Within TASK, ScGaAl2N4 (space group Cm) (-2% uniaxial strain along [001]) is found to have a computed band-gap energy of 4.42 eV.